r²SCAN, against HSE06's band edges run on Ga7BN8 (space group Cm), Pd_Ga defect finished: position of the defect's donor level below E_CBM = 2.51 eV, acceptor CTL w.r.t. VBM = 1.92 eV, depth of the defect's deepest level from the nearer band edge = 1.48 eV
HSEsol run on Ca7Sc16RhSe32 (space group P-1) (remark: the magnetic order is undecided) finished: net magnetization = 0.02 μB/atom
r2SCAN run on Cu3VO6 (space group Cmc21) finished: ρ = 4.50 g/cm^3, energy relative to competing phases = 64 meV atom⁻¹, cohesive energy = 4.63 eV/atom
r²SCANh run on Ba7ScTa16O48 (space group P-31m) (remark: the magnetic order is undecided) finished: max. atomic moment = 0.72 μ_B, magnetization = 0.01 T